With r²SCANh, we obtain for Pb2La15Ga2Al13O48 (R3) a magnetic moment per atom of 0.00 Bohr magnetons per atom. Calculations on NaLi11Cu5AgSn6 (P3m1) with DFT (r2SCAN) yield a magnetic moment per atom of 0.00 Bohr magnetons per atom. Calculations on YNi11Si (C2/m) with DFT (r2SCAN) yield a magnetic moment per atom of 0.39 Bohr magnetons per atom. Calculations on Ca2YAgTe4 (I4/mmm) with r²SCAN+rVV10 yield a magnetic moment per atom of 0.00 Bohr magnetons per atom. Calculations on CuMoO4 (Cmcm) with DFT (r2SCAN) yield a magnetic moment per atom of 0.00 Bohr magnetons per atom. Calculations on KIr4GaAl2Ge (P4/nmm) with DFT (r2SCAN) yield a magnetic moment per atom of 0.00 Bohr magnetons per atom. With DFT (r2SCAN), we obtain for Fe3AlSi2 (P6/mmm) a magnetic moment per atom of 0.00 Bohr magnetons per atom. With DFT (r2SCAN), we obtain for AcZr2N3 (P-3m1) a magnetic moment per atom of 0.00 Bohr magnetons per atom. Calculations on Sr4HfGe3O12 (Im-3m) with DFT (r2SCAN) yield a magnetic moment per atom of 0.00 Bohr magnetons per atom. Calculations on La23RuO26(O2)11 (Pm) with DFT (r2SCAN) (remark: the magnetic order is undecided) yield a magnetic moment per atom of 0.04 Bohr magnetons per atom. With DFT-PBEsol, we obtain for MgB2C2 (Cmce) a magnetic moment per atom of 0.00 Bohr magnetons per atom. With r²SCAN+U, we obtain for PbMnO3 (P63mc) a magnetic moment per atom of 0.00 Bohr magnetons per atom. With DFT (LDA), we obtain for La2NiC (Cmcm) a magnetic moment per atom of 0.00 Bohr magnetons per atom. Calculations on Ba2MnCu2 (P-3m1) with r²SCAN+rVV10 yield a magnetic moment per atom of 0.90 Bohr magnetons per atom. Calculations on TaMoS (P4/nmm) with r²SCAN+rVV10 yield a magnetic moment per atom of 0.00 Bohr magnetons per atom. Calculations on Ga7Ti8IrO28 (P1) with hybrid DFT (HSE06) yield a magnetic moment per atom of 0.00 Bohr magnetons per atom. With DFT (r2SCAN), we obtain for RbZn13 (Fm-3c) a magnetic moment per atom of 0.00 Bohr magnetons per atom. Calculations on HfAuIn (P-62m) with DFT (r2SCAN) yield a magnetic moment per atom of 0.00 Bohr magnetons per atom. With DFT (r2SCAN), we obtain for Rb3Ga13As10 (Pm-3) a magnetic moment per atom of 0.00 Bohr magnetons per atom. With r²SCAN+rVV10, we obtain for α-InCl (P213) a magnetic moment per atom of 0.00 Bohr magnetons per atom. With hybrid DFT (HSE06), we obtain for Cs2Sn2O3 (R-3m) a magnetic moment per atom of 0.00 Bohr magnetons per atom. Calculations on Hf3Si4SbTe (Cmcm) with DFT (r2SCAN) yield a magnetic moment per atom of 0.00 Bohr magnetons per atom. With r²SCANh, we obtain for Ca4HfN4 (I-42m) a magnetic moment per atom of 0.00 Bohr magnetons per atom. Calculations on Os2Al2Si (I4mm) with DFT (r2SCAN) yield a magnetic moment per atom of 0.00 Bohr magnetons per atom. Calculations on TiNi14Si (C2/m) with DFT (r2SCAN) yield a magnetic moment per atom of 0.38 Bohr magnetons per atom. Calculations on RbNi2B2 (Cmcm) with DFT (r2SCAN) yield a magnetic moment per atom of 0.00 Bohr magnetons per atom. Calculations on Lu5Ge3 (Pnma) with DFT (r2SCAN) (remark: the magnetic order is undecided) yield a magnetic moment per atom of 0.08 Bohr magnetons per atom. Calculations on CrRhO3 (Pna21) with hybrid DFT (HSE06) yield a magnetic moment per atom of 0.60 Bohr magnetons per atom. Calculations on UNTe (P4/nmm) with DFT (r2SCAN) yield a magnetic moment per atom of 0.67 Bohr magnetons per atom. Calculations on MgBeSi2O3N2 (P63/mmc) with DFT (r2SCAN) yield a magnetic moment per atom of 0.00 Bohr magnetons per atom. Calculations on Sr2Zr2V2O11 (R32) with DFT (r2SCAN) yield a magnetic moment per atom of 0.00 Bohr magnetons per atom. With DFT (r2SCAN), we obtain for Mg3ZnO4 (C2/m) a magnetic moment per atom of 0.00 Bohr magnetons per atom.